First-principles data

[HSE06] CdPtPd2 [P4/mmm]: lowest q = 0 optical phonon frequency ν_opt (minus sign if imaginary) = 100.1 1/cm
[SOGGA] CdCoO2 [P4/nmm] (remark: not the ground state): lowest q = 0 optical phonon frequency ν_opt (minus sign if imaginary) = -189.7 1/cm
[PBEsol] ZrFeC2 [P4/nmm]: lowest q = 0 optical phonon frequency ν_opt (minus sign if imaginary) = 118.5 1/cm
[PBEsol] Sr5PbSe6 [P-31m]: lowest q = 0 optical phonon frequency ν_opt (minus sign if imaginary) = 50.54 1/cm, average electronic part of the relative permittivity = 6.415, directionally averaged long-wavelength refractive index = 2.533, Δn (ne − no) = 0.066